Calculated properties

r2SCAN molecular dynamics run on reconstructed OH-terminated amorphous Al2O3 surface with 3.6 HF/nm² added, recoil ejection of AlF from the surface, outward-normal kick to the whole AlF group incl. shared ligands, 5 Al-O and 1 F-Al bonds to the surface, Al 3.63 Å below the highest atom, 1.11 nm² cell, 0 K, one trajectory, 24.94 eV recoil, departing fragment = kicked atoms plus ligands that stayed on them, minus any that broke away (remark: a learned potential made the glass) finished: peak retarding force on the leaving fragment = 8.47 eV/Å, height gained by the departing fragment at the maximum pull-back force = 0.71 Å
r2SCAN molecular dynamics run on HF-treated Si(111) (starting termination of one H per top Si, uptake of 2.6 HF per nm²), recoil ejection of F from the surface, kick along the outward normal to the F atom, which has 1 F-Si bond to the surface and is outermost, 1.15 nm² cell at 0 K, one trajectory after a recoil of 4.881 eV, the departing fragment being the kicked atoms with any ligands that hung on them, less any that have broken away finished: peak retarding force on the leaving fragment = 4.23 eV/Å, height gained by the departing fragment at the maximum pull-back force = 1.37 Å